Formula  Symmetry  Case  Method  Surface energy [J/m2]
ZrNiSi2  Pmn21  (100) surface, 7.7 Å film  SevenNet-l3i5 (machine-learned potential)  1.32